According to PBEsol on HSE06 geometries, niobium substituting for hafnium paired with tin substituting for hafnium in monoclinic HfO2 (charge 0, spin 1/2, about C1 symmetry, nucleus: O with 1 Nb at 1.98 Å, 1 Hf at 2.09 Å and 1 Sn at 2.12 Å, 1.98 Å from the atom with the most spin) has a Fermi contact hyperfine coupling a_iso of ¹⁷O of 1.48 MHz, a ¹⁷O dipolar hyperfine coupling T (A∥ = a_iso + 2T) of 1.14 MHz and an integrated spin magnetization in the atom's Voronoi volume of 0.015 electrons.

According to r2SCAN on HSE06 geometries, carbon substituting for oxygen paired with yttrium substituting for hafnium in ordered Hf0.5Zr0.5O2 (Pc) (polar orthorhombic phase, Hf and Zr in alternate (001) planes, charge 0, spin 1/2, on the O site with 2 Hf and 2 Zr at a mean 2.19 Å, about C1 symmetry, nucleus: O with 2 Zr at 2.10 to 2.17 Å, 1 Hf at 2.18 Å and 1 Y at 2.23 Å, 2.89 Å from the atom with the most spin) (remark: this charge is never the stable one; in a test radical the isotropic part was over 25% off the all-electron value) has a Fermi contact hyperfine coupling a_iso of ¹⁷O of -6.90 MHz and a ¹⁷O dipolar hyperfine coupling T (A∥ = a_iso + 2T) of -2.36 MHz.

At the DD-PBE0 on HSE06 geometries level, tin substituting for gallium paired with an oxygen self-interstitial in beta-Ga2O3 (charge 0, spin 1/2, on the Ga site with 6 O at a mean 2.00 Å, about C1 symmetry, nucleus: O with 3 Ga at 1.84 to 1.93 Å, 2.15 Å from the atom with the most spin) (remark: this charge is never the stable one) shows a Fermi contact hyperfine coupling a_iso of ¹⁷O of -57.5 MHz, a ¹⁷O dipolar hyperfine coupling T (A∥ = a_iso + 2T) of -29.1 MHz, a ¹⁷O quadrupole coupling constant of 4.05 MHz and an integrated spin magnetization in the atom's Voronoi volume of 0.161 electrons.

According to DD-PBE0 on HSE06 geometries, silicon substituting for zirconium paired with a vacancy on the oxygen sublattice in monoclinic ZrO2 (charge -1, spin 1/2, on the O site with 3 Zr at a mean 2.09 Å, about C1 symmetry, nucleus: O with 1 Si at 1.72 Å and 2 Zr at 2.11 to 2.15 Å, 1.72 Å from the atom with the most spin) has a Fermi contact hyperfine coupling a_iso of ¹⁷O of -7.65 MHz, a ¹⁷O dipolar hyperfine coupling T (A∥ = a_iso + 2T) of -2.01 MHz, a ¹⁷O quadrupole coupling constant of -2.41 MHz and an integrated spin magnetization in the atom's Voronoi volume of 0.028 electrons.

At the r2SCAN on HSE06 geometries level, titanium substituting for hafnium in HfSiO4 (I4_1/amd) (charge +1, spin 1/2, about C1 symmetry, nucleus: O with 1 Si at 1.65 Å, 1 Ti at 2.08 Å and 1 Hf at 2.32 Å, 2.63 Å from the atom with the most spin) (remark: in a test radical the isotropic part was over 25% off the all-electron value) shows a Fermi contact hyperfine coupling a_iso of ¹⁷O of -8.83 MHz and a ¹⁷O dipolar hyperfine coupling T (A∥ = a_iso + 2T) of -4.76 MHz.

At the DD-PBE0 on HSE06 geometries level, Co on La's site in hexagonal La2O3 (P-3m1) (charge +1, spin 5/2, about C3v symmetry, nucleus: O with 1 Co at 1.84 Å and 3 La at 2.40 Å, 1.84 Å from the atom with the most spin) shows a Fermi contact hyperfine coupling a_iso of ¹⁷O of -13.2 MHz, a ¹⁷O dipolar hyperfine coupling T (A∥ = a_iso + 2T) of -5.14 MHz, a ¹⁷O quadrupole coupling constant of -3.60 MHz and an integrated spin magnetization in the atom's Voronoi volume of 0.336 electrons.

According to DD-PBE0 on HSE06 geometries, gallium substituting for aluminum paired with a vacancy on the oxygen sublattice in theta-Al2O3 (C2/m) (charge +1, spin 1/2, on the Al site with 4 O at a mean 1.77 Å and the O site with 3 Al at a mean 1.83 Å, about Cs symmetry, nucleus: O with 4 Al at 1.85 to 2.00 Å, 4.05 Å from the atom with the most spin) (remark: this charge is never the stable one) has a Fermi contact hyperfine coupling a_iso of ¹⁷O of -12.8 MHz, a ¹⁷O dipolar hyperfine coupling T (A∥ = a_iso + 2T) of -2.38 MHz and an integrated spin magnetization in the atom's Voronoi volume of 0.018 electrons.

According to DD-PBE0 on HSE06 geometries, Cr on Ti's site in rutile TiO2 (P42/mnm) (charge -1, spin 3/2, about D2h symmetry, nucleus: O with 2 Ti at 1.89 to 1.94 Å and 1 Cr at 1.98 Å, 1.98 Å from the atom with the most spin, mean of 4 alike) has a Fermi contact hyperfine coupling a_iso of ¹⁷O of 2.27 MHz, a ¹⁷O dipolar hyperfine coupling T (A∥ = a_iso + 2T) of 1.15 MHz, a ¹⁷O quadrupole coupling constant of 2.00 MHz and an integrated spin magnetization in the atom's Voronoi volume of 0.018 electrons.

According to hybrid DFT (HSE06), Tc on Ge's site in rutile GeO2 (P42/mnm) (charge +1, spin 1, about C2h symmetry, nucleus: O with 3 Ge at 1.88 to 1.91 Å, 3.45 Å from the atom with the most spin, mean of 4 alike) (remark: the ground state is unsure) has a Fermi contact hyperfine coupling a_iso of ¹⁷O of -3.78 MHz, a ¹⁷O dipolar hyperfine coupling T (A∥ = a_iso + 2T) of -0.62 MHz, a ¹⁷O quadrupole coupling constant of 8.11 MHz, a η_EFG of 0.11, an integrated spin magnetization in the atom's Voronoi volume of 0.007 electrons and a PAW-sphere s spin population of the atom of 0.001 electrons.

At the DD-PBE0 on HSE06 geometries level, gold substituting for titanium in tetragonal SrTiO3 (I4/mcm) (charge 0, spin 1/2, about C1 symmetry, nucleus: O with 1 Au at 1.98 Å, 1 Ti at 2.00 Å and 3 Sr at 2.59 to 2.84 Å, 1.98 Å from the atom with the most spin, mean of 2 alike) (remark: this charge is never the stable one; some of the distortion may be the host's own) shows a Fermi contact hyperfine coupling a_iso of ¹⁷O of -12.0 MHz, a ¹⁷O dipolar hyperfine coupling T (A∥ = a_iso + 2T) of -4.85 MHz, a ¹⁷O quadrupole coupling constant of -8.86 MHz and an integrated spin magnetization in the atom's Voronoi volume of 0.025 electrons.

At the PBEsol on HSE06 geometries level, gold substituting for magnesium in MgO (Fm-3m) (charge +2, spin 1/2, about D4h symmetry, nucleus: O with 1 Au at 2.02 Å and 5 Mg at 2.15 to 2.26 Å, 2.02 Å from the atom with the most spin, mean of 4 alike) shows a Fermi contact hyperfine coupling a_iso of ¹⁷O of -8.33 MHz, a ¹⁷O dipolar hyperfine coupling T (A∥ = a_iso + 2T) of -4.91 MHz, a ¹⁷O quadrupole coupling constant of -8.27 MHz and an integrated spin magnetization in the atom's Voronoi volume of 0.026 electrons.

At the DD-PBE0 on HSE06 geometries level, calcium substituting for yttrium paired with zirconium substituting for yttrium in cubic Y2O3 (charge +1, spin 1/2, on the Y site with 6 O at a mean 2.28 Å and the Y site with 6 O at a mean 2.28 Å, about C1 symmetry, nucleus: O with 4 Y at 2.26 to 2.35 Å, 2.83 Å from the atom with the most spin) shows a Fermi contact hyperfine coupling a_iso of ¹⁷O of -8.35 MHz, a ¹⁷O dipolar hyperfine coupling T (A∥ = a_iso + 2T) of -11.0 MHz, a ¹⁷O quadrupole coupling constant of -1.61 MHz and an integrated spin magnetization in the atom's Voronoi volume of 0.063 electrons.

According to hybrid DFT (HSE06), gallium substituting for tin paired with gallium substituting for tin in tetragonal rutile SnO2 (charge -1, spin 1/2, about Cs symmetry, nucleus: O with 2 Ga at 2.17 Å and 1 Sn at 2.18 Å, with the most spin) has a Fermi contact hyperfine coupling a_iso of ¹⁷O of -51.6 MHz, a ¹⁷O dipolar hyperfine coupling T (A∥ = a_iso + 2T) of -134 MHz, a ¹⁷O quadrupole coupling constant of -13.8 MHz, a η_EFG of 0.13, an integrated spin magnetization in the atom's Voronoi volume of 0.927 electrons and a PAW-sphere s spin population of the atom of 0.013 electrons.

According to PBEsol on HSE06 geometries, Al on Si's site next to Y on Zr's site in ZrSiO4 (I41/amd) (charge -1, spin 1/2, about Cs symmetry, nucleus: O with 1 Si at 1.63 Å and 2 Zr at 2.13 to 2.31 Å, 2.74 Å from the atom with the most spin, mean of 2 alike) has a Fermi contact hyperfine coupling a_iso of ¹⁷O of -3.72 MHz, a ¹⁷O dipolar hyperfine coupling T (A∥ = a_iso + 2T) of -7.69 MHz, a ¹⁷O quadrupole coupling constant of 2.37 MHz and an integrated spin magnetization in the atom's Voronoi volume of 0.047 electrons.

At the r2SCAN on HSE06 geometries level, rhenium substituting for zinc in wurtzite ZnO (P6_3mc) (charge +3, spin 1, about C3v symmetry, nucleus: O with 1 Re at 1.86 Å and 3 Zn at 2.12 to 2.23 Å, 1.86 Å from the atom with the most spin, mean of 3 alike) (remark: in a test radical the isotropic part was over 25% off the all-electron value) shows a Fermi contact hyperfine coupling a_iso of ¹⁷O of -6.92 MHz and a ¹⁷O dipolar hyperfine coupling T (A∥ = a_iso + 2T) of -7.70 MHz.

At the PBEsol on HSE06 geometries level, interstitial iridium in low quartz (SiO2) (charge +2, spin 1/2, about C1 symmetry, nucleus: O with 2 Si at 1.68 Å and 1 Ir at 2.01 Å, 2.01 Å from the atom with the most spin) shows a Fermi contact hyperfine coupling a_iso of ¹⁷O of -3.51 MHz, a ¹⁷O dipolar hyperfine coupling T (A∥ = a_iso + 2T) of -2.87 MHz, a ¹⁷O quadrupole coupling constant of 6.49 MHz and an integrated spin magnetization in the atom's Voronoi volume of 0.024 electrons.